Simulation summary

4H-silicon carbide, phosphorus-hydrogen pair (P_Si–H_i), 4H polytype, charge 0, Cs symmetry, local vibrational mode: the 3rd highest of 5 / r2SCAN / change in harmonic wavenumber upon deuteration at the defect's H site -364.2 cm-1 / harmonic isotopic frequency ratio ω_H/ω_D (D substituted for the H atom of the defect) 1.357
beta-gallium oxide, germanium-hydrogen pair (Ge_Ga–H_i), charge 0, at a 4-fold site of Ga, C1 symmetry, local vibrational mode: the highest of 3, mainly a stretch of Ge-H / r2SCAN / change in harmonic wavenumber upon deuteration at the defect's H site -575.3 cm-1 / harmonic isotopic frequency ratio ω_H/ω_D (D substituted for the H atom of the defect) 1.403
silicon-I, carbon-fluorine pair (C_i–F_i), charge 0, Cs symmetry, local vibrational mode: the highest of 3 / r2SCAN / Δω_harm (¹²C→¹³C at defect C) -27.5 cm-1 / isotopic shift Δν in the harmonic approximation (³⁰Si relative to ²⁸Si at a site 1.65 Å from the F of the defect) -3.8 cm-1
sapphire (alumina), chlorine-hydrogen pair (Cl_O–H_i), charge 0, C1 symmetry, local vibrational mode: the 2nd highest of 3, a bend or wag of H across its bonds to Al and Al / r2SCAN / change in harmonic wavenumber upon deuteration at the defect's H site -353.4 cm-1 / harmonic isotopic frequency ratio ω_H/ω_D (D substituted for the H atom of the defect) 1.359
monoclinic hafnium oxide, carbon-tungsten pair (C_O–W_Hf), charge -1, at a 4-fold site of O, C1 symmetry, local vibrational mode: the only one, mainly a stretch of W-C / r2SCAN (remark: its lab check passed, but had no case like this) / Δω_harm (¹²C→¹³C at defect C) -34.1 cm-1
β-silicon nitride, magnesium substituting for silicon (Mg_Si), charge -2, Cs symmetry, local vibrational mode: the 3rd highest of 3, mostly of atoms other than the defect's Mg / r2SCAN (remark: may lie within the host's longitudinal optical band) / ν_harm(¹⁵N) − ν_harm(¹⁴N) for substitution of one N at a distance of 1.94 Å from the defect Mg -28.0 cm-1
wurtzite gallium nitride, hydrogen-nitrogen pair (H_i–N_i), charge +1, C1 symmetry, local vibrational mode: the highest of 7, mainly a stretch of N-H / r2SCAN / change in harmonic wavenumber upon deuteration at the defect's H site -858.1 cm-1 / harmonic isotopic frequency ratio ω_H/ω_D (D substituted for the H atom of the defect) 1.370 / isotopic shift in harmonic frequency on replacing the defect's ¹⁴N with ¹⁵N -6.6 cm-1
α-quartz silica, boron-sodium pair (B_Si–Na_i), charge +1, C1 symmetry, local vibrational mode: the 2nd highest of 4 / r2SCAN (remark: its lab check passed, but had no case like this; may lie within the host's longitudinal optical band) / ¹¹B→¹⁰B isotope shift of the harmonic frequency for the defect's B atom 28.9 cm-1 / harmonic isotopic shift on replacing ¹⁶O with ¹⁸O at a site 1.36 Å from the defect's B -14.7 cm-1
ordered Hf0.5Zr0.5O2 (Pc, no. 7), yttrium-hydrogen pair (Y_Zr–H_i), polar orthorhombic phase, Hf and Zr in alternate (001) planes, charge 0, C1 symmetry, local vibrational mode: the 2nd highest of 3, a bend or wag of H across its bond to O / r2SCAN / harmonic isotopic shift on replacing ¹⁶O with ¹⁸O at a site 0.97 Å from the defect's H -3.1 cm-1
2H-WS2 (P63/mmc), interstitial H, 2H polytype, at the measured lattice, charge +1, D3h symmetry, local vibrational mode: the highest of 3, 2-fold degenerate / r2SCAN / change in harmonic wavenumber upon deuteration at the defect's H site -461.3 cm-1 / harmonic isotopic frequency ratio ω_H/ω_D (D substituted for the H atom of the defect) 1.411